* InAlP<sub>2</sub>(P-4m2):Ge_P 6.25%, 1.4×10²¹ cm⁻³, non-SOC calculation, ordered alloy host at its undoped r2SCAN lattice constants, periodic neutral impurity array: r²SCAN (remark: not checked against measurements) energy of the electron valley a fraction 0.21 from Γ toward Z, referenced to the CBM, undoped host 0.134 eV, doped-minus-undoped energy of the conduction valley at 0.21 of the way from Γ to Z relative to the conduction band edge 0.007 eV, E<sub>c</sub>(R) − E<sub>CBM</sub> in the undoped host 0.267 eV, change upon doping in the energy offset of the R conduction valley from the CBM 0.007 eV